DFT results

| crystal | space group | case | method | remark | result | observed |
|---|---|---|---|---|---|---|
| 2H beta-GaSe | - | [11̄00]–[0001] shear strain: +2.25% | SCAN | - | harmonic mean of the directional hole effective masses 0.262 m₀ | unstrained GaSe (hexagonal, P63/mmc): hole mass 0.8 m_e (in the basal plane) |
| La3NbO7 | Cmcm | +1% biaxial strain in the (001) plane | DFT-PBE | - | harmonic mean of the directional hole effective masses 2.308 m₀; strain energy per atom 1.985 meV/atom; mean biaxial stress (tension positive) 2.223 GPa | - |
| YLaCdO₄ | #107 | - | DFT (LDA) | - | harmonic mean of the directional hole effective masses 1.141 m₀ | - |
| ordered Ga₀.₅Al₀.₅P | #8 | -1.2% strain applied along the [010] axis | PBEsol+D3 | - | harmonic mean of the directional hole effective masses 0.347 m₀ | - |
| rutile SnO₂ | #136 | 12 GPa | DFT-PBEsol | - | harmonic mean of the directional hole effective masses 1.317 m₀ | - |
| ordered Ga₀.₇₅Al₀.₂₅P | #156 | - | DFT (LDA) | - | harmonic mean of the directional hole effective masses 0.289 m₀ | - |
| AlB3N4 | Pmm2 | at 1.5 GPa | rev-vdW-DF2 | doubtful | harmonic mean of the directional hole effective masses 1.127 m₀ | - |
| NbVLi₂O₆ | #146 | - | DFT-PBEsol | - | harmonic mean of the directional hole effective masses 2.373 m₀ | - |